Simulation summary

compound & space group & system & method & remark & result \\
\hline
breakdown of CNH2 already adsorbed on ruthenium (0001) into NH2* and adsorbed C & - & - & r2SCAN+rVV10//rev-vdW-DF2 & not checked against measurements & reaction energy (each species adsorbed separately) -0.18 eV \\
amorphous In-Ga-Zn oxide (In:Ga:Zn = 1:1:4) & - & Zn atom (neighbours O at 1.87, 2.01 and 2.17 Å; H at 1.63 Å; nearest metal Ga at 2.62 Å; 1.37 Å from the defect) at an O vacancy holding one H (charge 0; as H on metal; the missing O was bonded to 2 Ga and 2 Zn; nearest metals Zn at 1.4 Å, Ga at 1.9 Å, Ga at 2.3 Å, Zn at 2.6 Å and Zn at 3.0 Å) & r2SCAN meta-GGA & not checked against measurements; a learned potential made the glass; the isotropic part lacks core polarization; this form is never the stable one in HSE06 & isotropic ⁶⁷Zn hyperfine coupling -13.7 MHz; principal ⁶⁷Zn hyperfine value (smallest in size) -10.0 MHz; principal ⁶⁷Zn hyperfine value (middle in size) -12.5 MHz; principal ⁶⁷Zn hyperfine value (largest in size) -18.6 MHz \\
F adsorbed on free-standing single-layer GaTe & - & - & HSE06 hybrid DFT & the same atoms are lower as another defect; such sites, shapes and spins missed their lab check & height of the F atom above the sheet's outer atomic plane (charge 0) 2.20 Å; Bader charge of the F atom (charge 0) -0.76 e; net spin moment (charge -1) 0.0 μB; distance from the F atom to its nearest neighbour, Ga (charge -1) 1.86 Å; height of the F atom above the sheet's outer atomic plane (charge -1) 1.34 Å; Bader charge of the F atom (charge -1) -0.80 e \\
single Mo adatom on Ta(110) with Sn in a quarter of its top layer & - & - & r2SCAN+rVV10 & not checked against measurements; the added element's arrangement is assumed & hopping diffusion barrier in the easiest direction 1.483 eV; barrier for exchange with a surface atom 1.033 eV \\
HexSH adsorbed on bare Cu(111) & - & coverage 0.67 per nm², intact & r2SCAN+rVV10 & - & shortest bond from adsorbate S to surface Cu 2.31 Å; largest change in S-C bond length on adsorption 0.014 Å; largest change in C-H bond length on adsorption 0.010 Å \\
the gas-phase dissociative ionization e⁻ + IrHF3 → IrHF2⁺ + F + 2 e⁻ & - & - & B2GP-PLYP-D3(BJ)//ωB97X-D3(BJ) & not checked against measurements & thermochemical threshold energy at 0 K 13.18 eV \\
reaction Al(CH3CH(CH2)CH3)2(N(CH3)2)* → Al(CH3CH(CH2)CH3)2* + N(CH3)2* on Al-terminated γ-TiAl(110) & - & - & rev-vdW-DF2 & - & Al-N distance in the transition state (breaking bond) 3.20 Å; magnitude of the transition state's imaginary frequency (rigid slab) 54 cm-1; net Bader charge on the adsorbate in the transition state -1.29 e; zero-point correction to the forward barrier -0.06 eV \\
atomic Al adsorbed on Al-terminated θ-CuAl2(001) precovered with 2.7 dmap per nm² & - & 1.83 nm² cell, dmap: 1-dimethylamino-2-propoxide & RPBE//rev-vdW-DF2 & the same calculation in rev-vdW-DF2 missed its lab check on clean surfaces; the surface itself rearranges; the search may have missed a lower arrangement of the layer & formation energy (against Al(s)) 0.30 eV \\
fluorinated α-Al2O3(0001), θ(F) = 15.3 nm⁻² & - & reaction Al* + 3 F* → Al vacancy + AlF3(g) at a top Al atom (originally bonded to 3 O and 3 F), periodic surface cell, 1.37 nm² in area & r2SCAN+rVV10 & not checked against measurements & desorption energy of the etch product 4.86 eV \\
GaInO4Zn & P2/m, No. 10 & complex of a Hf dopant on an In site and an In vacancy, cation-ordered structure, lowest-energy configuration for each charge state & HSE06 hybrid DFT & not checked against measurements & change in formation energy at a hydrostatic volume change of -1.5% (charge -2, Fermi level at the valence band top) -7 meV; change in formation energy at a hydrostatic volume change of +1.5% (charge -2, Fermi level at the valence band top) -1 meV; change in formation energy at -2% biaxial strain in the (001) plane (charge -2, Fermi level at the valence band top) -72 meV; change in formation energy at +2% biaxial strain in the (001) plane (charge -2, Fermi level at the valence band top) -59 meV; change in formation energy at -1% strain under uniaxial stress along [100] (charge -2, Fermi level at the valence band top) -13 meV; change in formation energy at +1% strain under uniaxial stress along [100] (charge -2, Fermi level at the valence band top) 4 meV \\
substrate-free Hf0.5Zr0.5O2 film with a thickness of 8 cation layers, cut parallel to the (101) plane of the polar Pca21 crystal & - & polar axis along c, alternating Hf and Zr planes, 1 NH2⁻ adsorbed on the positive surface and 1 H⁺ on the negative surface per 37 Å² cell & r2SCAN+rVV10 & not checked against measurements & spacing between cation layers 1 and 2 (counted from the polarization's positive face) 1.655 Å; spacing between cation layers 2 and 3 (counted from the polarization's positive face) 1.861 Å; spacing between cation layers 3 and 4 (counted from the polarization's positive face) 1.827 Å; spacing between cation layers 4 and 5 (counted from the polarization's positive face) 1.819 Å; spacing between cation layers 5 and 6 (counted from the polarization's positive face) 1.787 Å; spacing between cation layers 6 and 7 (counted from the polarization's positive face) 1.908 Å \\
anatase O2Ti & I41/amd, No. 141 & diffusion of interstitial F, path: the lowest for long-range travel within one plane, charge +1 & r2SCAN meta-GGA & not checked against measurements & migration barrier 2.57 eV \\
one Zr atom on free-standing graphene with a single C vacancy & - & at the transition state for passing through & r2SCAN+rVV10 & - & distance from the sheet's mid-plane 0.37 Å; Bader charge of Zr 2.02 e; Hirshfeld moment of Zr 0.00 μB; net spin moment 0 μB; shortest Zr-C distance 1.95 Å; deformation energy of the sheet 4.93 eV \\
Si(110)-H surface (one H on each top Si atom) at an adsorbed HF coverage of 4.8 per nm² & - & removal of one surface atom as SiF2(g), periodic surface cell, 1.25 nm² in area & HSE06//r2SCAN+rVV10 & not checked against measurements; a rebuilt layer, which a real surface needn't reach; an upper bound & removal energy (at the easiest site found, with any ligands taken from the surface) 1.80 eV \\
the aqueous cleavage of the Si-N bond of Si(NH2)3-NHSi(OH)3 (a cluster model of silicon nitride) by F⁻ & - & 3 further explicit waters, etchant at 1 mol/L, associative path & PBE0-D3(BJ)/SMD//B3LYP-D4 & this method missed its lab check; ωB97M-V's Si-N barriers are far below those from measured etch rates & Gibbs energy barrier at 25 °C (largest rise from the reactants or any minimum reached first) 52.2 kJ/mol; log10 of the Eyring rate per bond in s⁻¹ (25 °C, 1 mol/L of etchant) 3.7 \\
V_O near the interfaces of a HfO2/SiO2 bilayer on Si(001) & - & 0.1 Å into the amorphous SiO2 from interface 3, the second interface of SiO2 with HfO2, total charge +1, reaction: H in the O vacancy → the vacancy + H on a nearby anion & r2SCAN meta-GGA & one path at one site in one model; not checked against measurements & forward barrier 2.12 eV; reverse barrier 0.14 eV; reaction energy (final less initial state) 1.98 eV \\
the gas-phase reaction SnH2(CO) → SnH2 + CO & - & - & PBE0-D3(BJ) & - & Sn-C distance to the leaving ligand in the reactant 2.317 Å; total Wiberg-Mayer bond order to the leaving ligand 0.72; relaxed force constant of the bond that breaks 68 N/m; Bader charge on the leaving ligand in the reactant -0.07 e; electronic dissociation energy to unrelaxed fragments 64 kJ/mol \\
the first transition state in the aqueous cleavage of the B-O bond of B(OH)2-OSi(OH)3 (a cluster model of borosilicate glass) by OH⁻ & - & 3 further explicit waters, etchant at 1 mol/L, associative path; at this point: B-O forms and H transfer & ωB97M-V/SMD//B3LYP-D4 & - & B-O Wiberg bond order (bond to the leaving group) 0.90; intrinsic atomic orbital charge on the central B 0.91 e; intrinsic atomic orbital charge on the leaving O -0.90 e; B-O Wiberg bond order (forming bond) 0.33 \\
CH3* + O* → CH2* + OH* on Rh(111) & - & - & harmonic transition-state theory on r2SCAN+rVV10//rev-vdW-DF2 & the same calculation in rev-vdW-DF2 missed its lab check on barriers; the slab's lower magnetic state isn't used & log10 of the forward rate constant in s⁻¹ (200 °C, per site at unit coverages) -0.4; log10 of the forward rate constant in s⁻¹ (300 °C, per site at unit coverages) 2.0; log10 of the forward rate constant in s⁻¹ (400 °C, per site at unit coverages) 3.7; log10 of the backward rate constant in s⁻¹ (300 °C, per site at unit coverages) 2.2 \\
gas-phase negative ion formation via e⁻ + SeHBr → SeH⁻ + Br & - & - & PBE0-D3(BJ)//ωB97X-D3(BJ) & not checked against measurements & thermochemical threshold energy at 0 K 0.07 eV \\
CH3CHCH3 adsorbed on the Co/Si-terminated CoSi(100) surface & - & - & rev-vdW-DF2 & - & net Bader charge on the adsorbate -0.60 e; work function change on adsorption (one adsorbate per 1.17 nm²) -0.31 eV; highest harmonic wavenumber of the adsorbate 3004 cm-1 \\
near-interfacial Si DB (three back bonds to C) with added H in a stack of Al2O3 on (0001)-face 4H-SiC & - & 0.9 Å inside 4H-SiC from interface 1, Al2O3/4H-SiC on the (0001) Si face & r2SCAN meta-GGA & one site in one model; a lower structure may be missing; the same calculation in HSE06 missed its lab check & binding energy (positive if bound) relative to a free H atom (charge 0 before and after) 3.77 eV; binding energy (positive if bound) relative to a free H atom (Fermi level at the VBM of 4H-SiC) 2.63 eV; binding energy (positive if bound) relative to a free H atom (Fermi level at mid-gap of 4H-SiC) 3.77 eV; binding energy (positive if bound) relative to a free H atom (Fermi level at the CBM of 4H-SiC) 3.29 eV \\
O interstitial in an amorphous Ga-Zn mixed oxide (Ga:Zn = 1:5 by moles of metal) & - & peroxo species when q = 0, r(O–Zn) = 1.94, 2.00 Å and, for the partner atom, r(O′–Zn) = 1.96, 1.97 Å & DD-PBE0 & a learned potential made the glass; not checked against measurements, and a related check on crystals missed; a single hole may be bound too weakly; one site in one model & effective correlation energy U -0.64 eV \\
the reaction Mo(N(CH3)2)3* → Mo(N(CH3)2)2* + N(CH3)2* on Si-terminated tetragonal MoSi2(112) & - & - & harmonic transition-state theory on optB88-vdW//rev-vdW-DF2 & the same calculation in rev-vdW-DF2 missed its lab check on barriers; the surface itself rearranges; the barrier may be too low, as DFT didn't follow the whole path & log10 of the forward rate constant in s⁻¹ (200 °C) 7.1; log10 of the forward rate constant in s⁻¹ (300 °C) 8.2; log10 of the forward rate constant in s⁻¹ (400 °C) 8.9; log10 of the backward rate constant in s⁻¹ (300 °C, per site at unit coverages) -2.6 \\
gaseous Ir(CO)(CNMe) & - & name: carbonyl(methyl isocyanide)iridium & ωB97X-D3(BJ) & - & Hirshfeld charge on the Ir atom -0.13 e; Hirshfeld charge on the carbonyl ligand -0.06 e; Hirshfeld charge on the methyl isocyanide ligand 0.18 e; Hirshfeld spin population on the Ir atom 1.02; Hirshfeld spin population on the carbonyl ligand -0.02; Hirshfeld spin population on the methyl isocyanide ligand 0.00 \\
beta-Ga2O3 & - & C dopant on an O site, charge-state-specific ground-state geometry & DD-r2SCAN & the supercell may bias an open shell's anisotropy; not checked against measurements & lowest principal value of the elastic dipole (positive if it expands the crystal) (charge -1, Fermi level at the valence band top) 3.0 eV; middle principal value of the elastic dipole (positive if it expands the crystal) (charge -1, Fermi level at the valence band top) 7.2 eV; highest principal value of the elastic dipole (positive if it expands the crystal) (charge -1, Fermi level at the valence band top) 11.5 eV \\
gaseous BCl(PH3) & - & name: chloro(phosphine)boron & CCSD(T)//ωB97X-D3(BJ) & not checked against measurements; a ground state's spin is unsure; the neutral has a lower form & vertical ionization energy 9.26 eV; adiabatic ionization energy 7.14 eV; adiabatic electron affinity (the anion is rearranged) 2.97 eV \\
NiSi & Pnma, No. 62 & freestanding nanowire (growth direction [100], diameter 0.64 nm), Ni7Si7 per period, 14 atoms in total & PBEsol on rescaled r2SCAN geometries & this method missed its lab check on elements' work functions; partly reconstructed from the ideal cut & work function 4.74 eV \\
the aqueous equilibrium [NbO(C6H5O2)(OH)2(H2O)] ⇌ [NbO(C6H4O2)(OH)2(H2O)]⁻ + H⁺ & - & ligand, in any protonation state: catecholate & r2SCAN-D4/SMD//B3LYP-D4 with no outer waters and a literature proton hydration energy & the same calculation in ωB97M-V/SMD missed its lab check; the method's mean absolute error on like measurements is 4.0 log units & pKa at 25 °C -0.3 \\
Au & Fm-3m, No. 225 & under (111)[-1-12] shear, all other stress components relaxed & RPBE & - & true shear stress (at 1.4% shear strain) 0.17 GPa; true shear stress (at 3.5% shear strain) 0.47 GPa; true shear stress (at 7% shear strain) 1.02 GPa \\
wurtzite GaN with Mg on 25% of the cation sites and Zr on 25% of the cation sites & - & stress-free, one quasi-random Ga24Mg12Zr12N48 cell & HSE06 on r2SCAN+rVV10 geometries & this method missed its lab check & theoretical band gap (counting any defect levels) 3.0 eV \\
CF3 adsorbed on the bare (0001) facet of Co & - & undissociated, 1.19 molecules/nm² & rev-vdW-DF2 & the same calculation in r2SCAN+rVV10 missed its lab check & adsorption energy (negative if bound) -1.97 eV \\